Computed values

polar orthorhombic ZrO2 (space group Pca2_1) with 9.38% of the cations replaced by Y and 9.38% by V, σ = 0, Zr26Y3V3O64 SQS (one configuration), monodomain, direction 1 = longest axis, direction 3 = +P defined from the fluorite structure by DFT-LDA (remark: not checked against measurements) → elastic stiffness C44 66 GPa, elastic stiffness C55 52 GPa, elastic stiffness C66 70 GPa
polar orthorhombic (Pca21) Hf0.5Zr0.5O2 with Mg on 3.12% of the cation sites and compensating vacancies on 1.56% of the O sites, clamped to the polar phase's (111) plane at +3% biaxial strain, in its own lowest orientation, one quasi-random Zr16Hf15MgO63 cell by GGA-PBEsol (remark: not checked against measurements) → energy above the polar Pca2_1 film 0.0 meV per formula unit
a free-standing (01-12) film of 8 cation layers cut from α (corundum, R-3c) Al2O3, indexed on a 4.8 × 4.8 × 13.0 Å cell, with 1 × (O replaced by NH) on each face per 24 Å² cell by r²SCAN+rVV10 (remark: the same calculation in HSE06 missed its lab check; sensitive to the arrangement of H; the k-mesh can miss a band edge) → IP (bulk VBM, average of both sides) 6.95 eV
amorphous InGaZnO4 (6.9 OH/nm²), etch step *In + *OH + HF(g) → *In-F + H2O(g) (HF turning OH into H2O, with its F going to In), 1.16 nm² surface cell by r²SCAN+rVV10 (remark: not checked against measurements; one patch of a glass that a learned potential made; the surface is metastable, as it has a lower form) → reactant adsorption energy before reaction (negative means binding) -0.97 eV, reaction energy ΔE = E(separated products) − E(separated reactants) -0.44 eV, E(adsorbed products) − E(separated reactants) -1.13 eV, reaction energy of the product desorption step 0.68 eV
substitutional Ge at a lattice site 5.2 Å below the ferromagnetic Ni(100) surface by rev-vdW-DF2 (remark: this method missed its lab check on pure metals) → Ge_Ni defect formation energy (μ_Ge from solid Ge, μ_Ni from ferromagnetic bulk Ni) -0.89 eV
gaseous tetrakis(ethylmethylamido)tin (Sn(NEtMe)4), N atom (bonded to 2 C and Sn; one of 4 alike), isolated gas-phase molecule by PBEsol ΔSCF on r²SCAN+rVV10 geometries → N 1s core-electron binding energy (CEBE) relative to vacuum after calibration to a single measured line 403.29 eV, N 1s core-level shift with respect to N bound to 3 H atoms in gaseous NH3 -2.23 eV
zirconium monosilicide [Cmcm], off-center Cl on the Si site by r2SCAN meta-GGA (remark: not checked against measurements) → formation energy above that of the most favorable Cl site, at the Zr-rich extreme where the formation energy of a native defect falls to zero 0.00 eV, formation energy above that of the most favorable Cl site, at the Si-rich extreme where the formation energy of a native defect falls to zero 1.38 eV, ΔEf relative to the most stable Cl site (midpoint chemical potentials) 0.00 eV
the gas-phase dissociation Co(NO) → Co + NO by B2GP-PLYP-D3(BJ)//ωB97X-D3(BJ) (remark: not checked against measurements; the double hybrid and the other functionals disagree; a ground state's spin is unsure; lacks the spin-orbit correction) → bond dissociation energy at 0 K 0.49 eV
B substituting for one Co atom in the top layer of Co/Si-terminated CoSi2(110) by rev-vdW-DF2 → B z-coordinate relative to the top atoms of the clean slab (positive towards vacuum) -0.20 Å, Δr(B) relative to the lattice site 0.20 Å, closest boron–silicon contact distance 2.18 Å, atoms-in-molecules (AIM) charge of boron -1.34 e, largest shift in a host atom's position 0.11 Å
gas-phase reaction CF4 → CF3 + F by r²SCAN+rVV10//PBE0-D3(BJ) → reaction enthalpy at 298 K 528.7 kJ/mol
NH2* on Ir(111) at an EtCp precoverage of 1.9 nm⁻², surface cell area 1.61 nm² by RPBE//rev-vdW-DF2 (remark: the same calculation in rev-vdW-DF2 missed its lab check on clean surfaces; the clean surface's cell may differ in width) → coverage-induced change in adsorption energy from the clean surface (positive if weaker) 0.53 eV
GaSb [F-43m], 30° Shockley partial, Burgers vector 1/6⟨112⟩, line along ⟨110⟩, glide plane (111), core structure: glide set, with its core atoms paired along the line, dipole array with cores 21 Å apart by r2SCAN meta-GGA (remark: not checked against measurements) → shortest Ga-Sb bond length at the Ga core 2.61 Å, d_max(Ga–Sb) at the Ga core 2.76 Å, length of the Ga-Ga bond at the Ga dislocation core 2.51 Å
rock salt tantalum carbide [Fm-3m], gallium substitutional on tantalum by RPBE (remark: not checked against measurements) → Ω_rel -0.4 Å^3, rate of change of formation energy with (001) in-plane biaxial tensile strain 13 meV/%, ∂E_form/∂ε for [100] uniaxial loading with free lateral relaxation, tensile strain positive 5 meV/%
amorphous In-Ga-Zn-O (In:Ga:Zn = 5:1:3), O atom (bonded to 3 In; 3.70 Å from the defect) at an O vacancy holding one H (charge -1; as H on metal; the missing O was bonded to 2 In, 1 Ga and 1 Zn; nearest metals Ga at 2.0 Å, In at 2.2 Å, In at 2.2 Å, Zn at 2.3 Å and In at 3.4 Å) by LAK on r²SCAN geometries (remark: such values missed their lab check; a learned potential made the glass; it may ionize in a larger cell; metals trap two of the electrons, and in HSE06 such forms are almost never as stable as charge +1) → ¹⁷O quadrupolar coupling constant C_Q -3.56 MHz
amorphous In-Ga mixed oxide with a molar In-to-Ga ratio of 1:5, Ga atom (neighbours O at 1.84, 1.86 and 1.90 Å; nearest metal Ga at 2.91 Å; 1.82 Å from the defect) with the most spin in its sphere at an O vacancy (charge +1; the missing O was bonded to 3 Ga; nearest metals Ga at 1.8 Å, Ga at 1.8 Å, Ga at 2.0 Å, Ga at 3.3 Å and Ga at 3.5 Å) by r2SCAN meta-GGA (remark: a learned potential made the glass; this form is never the stable one in HSE06) → s-orbital spin population in the atom's PAW sphere 0.113 electrons, p-orbital spin population in the atom's PAW sphere 0.113 electrons, nd↑ − nd↓ in the atom's PAW sphere 0.007 electrons
amorphous In-Ga-Zn-O (In:Ga:Zn = 1:1:2), O atom (bonded to 2 In and 2 Zn; 3.82 Å from the defect) at interstitial H (charge -1; as a hydroxyl; nearest metals Zn at 2.5 Å, Zn at 2.5 Å, Zn at 2.6 Å, Ga at 2.7 Å and In at 2.8 Å) by r2SCAN meta-GGA (remark: not checked against measurements; a learned potential made the glass; metals trap two of the electrons, and in HSE06 such forms are almost never as stable as charge +1; includes a lasting rearrangement of the glass; without the cell's charged background, about 0.2 eV higher per unit of positive charge; with the core hole its sign may differ) → initial-state ΔBE(O 1s) vs. the O mean in the defect-free film -0.03 eV, O 1s binding energy shift without final-state effects, relative to the same atom in the absence of the defect 0.29 eV
hexagonal gallium nitride, fluorine substitutional on nitrogen, uncharged defect, fluorine relaxed away from the ideal site, effectively an interstitial with an adjacent vacancy by GGA-PBEsol → on-site force constant of F along the softest direction 3.0 eV/Å², on-site force constant of F along the intermediate principal axis 6.3 eV/Å², on-site force constant of F along the stiffest direction 12.0 eV/Å²
clean (10-10) surface of AlN, reaction SiMe3(NMe2) → SiMe3* + NMe2* (dissociative adsorption), 0.93 nm² surface cell by r²SCAN+rVV10 → d(Si–N) at the TS (bond formed) 2.41 Å, d(N–Al) at the TS (bond formed) 1.95 Å, transition-state interatomic distance of the Si–N bond broken in the reaction 1.95 Å, lower limit of the transition-state imaginary frequency 107 cm⁻¹
β-Si3N4(0001) surface terminated with 6.0 NH2 and 6.0 NH per nm², band of the C-H stretch of CH3 bonded to N (the 2nd highest in wavenumber of 3 such; 3 modes per cell) at the reacting site after the step N-H* + SiMe2(NMe2)2 → N-SiMe(NMe2)2* + CH4, cell area 1.5 nm² by r²SCAN+rVV10 (remark: such values missed their lab check in r2SCAN+rVV10; the product may have lower forms) → harmonic frequency ω of the band's lowest-frequency mode 2967 cm⁻¹, ω_harm (highest mode of the band) 2987 cm⁻¹, harmonic vibrational wavenumber for light polarised along the surface normal 2982 cm⁻¹, harmonic vibrational frequency (E ∥ surface) 2976 cm⁻¹
amorphous InNbO_x with In/Nb = 5/1 (atomic ratio) by r2SCAN meta-GGA (remark: a learned potential made the glass; not checked against measurements) → mean In–O bond length 2.183 Å, mean Nb–O bond length 2.004 Å, average number of nearest neighbors per In atom 5.54, average number of nearest neighbors per Nb atom 5.77, average number of nearest neighbors per O atom 3.35
bare RuAl(110), surface Ru atom (bonded to 6 Al and 4 Ru; level with the surface's top heavy atom; one of 8 alike) by r²SCAN ΔSCF on r²SCAN+rVV10 geometries (remark: its lab check passed, but had no case like this) → Ru 3d5/2 chemical shift referenced to the substrate's own Ru 3d5/2 line -0.13 eV, initial-state term of ΔEB(Ru 3d5/2) relative to the substrate line 0.00 eV, relaxation contribution to the Ru 3d5/2 chemical shift with respect to the substrate peak -0.13 eV
wurtzite beryllium oxide, boron substitutional on beryllium, 1E20 defects/cm3 of charge -1, B relaxes away from the ideal site, no phonon scattering by carriers, direction-averaged by PBEsol (partly with r²SCAN force constants) + T-matrix and Boltzmann transport (remark: the same calculation in r2SCAN missed its lab check on dopants that give free carriers; the defect's scattering is probably a little low) → thermal conductivity (lattice part, 200 K) 200 W/(m K), thermal conductivity (lattice part, 400 K) 121 W/(m K), thermal conductivity (lattice part, 600 K) 89.3 W/(m K)
bare Ru(0001), reaction RuO4 → RuO3* + O* at a full inhibitor layer of ethanol (bound by EtOH → C2H5O* + ½ H2; 5.7 per nm²), 1.57 nm² cell, gas at 10 Pa by transition-state theory on r²SCAN+rVV10 (remark: not checked against measurements; a higher saddle may lie on the way; from a constrained structure, not a true saddle; the adsorbed precursor is ionized, so this holds only at about one per cell; the inhibitors move aside, over an unknown barrier; with estimated vibrations) → log10 of the net turnover frequency in s⁻¹ at 150 °C, neglecting competing reactions 4.3, log10 of the net turnover frequency in s⁻¹ at 250 °C, neglecting competing reactions 4.3, log10 of the net turnover frequency in s⁻¹ at 350 °C, neglecting competing reactions 4.2
amorphous Ga-Zn mixed oxide with a molar Ga-to-Zn ratio of 1:1, O atom (bonded to 2 Ga and 1 Zn at 1.85 to 1.99 Å), quenched structure 1, no defects by HSE06 on r²SCAN geometries (remark: such values missed their lab check; a learned potential made the glass) → ¹⁷O quadrupolar coupling constant C_Q -5.25 MHz